{"formula": "amorphous HfO2 surface bearing 6.7 OH groups per nm²", "case": "reaction O-[C5H10F3Si]* + Hf(NMe2)4 → O-Hf(NMe2)3* + [C5H10F3Si]NMe2 (Hf(NMe2)4 = tetrakis(dimethylamido)hafnium) at a full inhibitor layer of (dimethylamino)dimethyl(3,3,3-trifluoropropyl)silane (bound by SiMe2(C2H4CF3)(NMe2) + H* → SiC5H10F3* + C2H7N; 1.7 per nm²), 1.19 nm² slab cell, gas phase at 10 Pa", "xc": "transition-state theory on r²SCAN+rVV10", "remark": "not checked against measurements; an unconfirmed saddle; one patch of a glass that a learned potential made; other bonds change too; with estimated vibrations", "log10 of the net rate per site in s⁻¹, ignoring competing reactions (150 °C)": -16.7, "log10 of the net rate per site in s⁻¹, ignoring competing reactions (250 °C)": -15.1, "log10 of the net rate per site in s⁻¹, ignoring competing reactions (350 °C)": -14.0}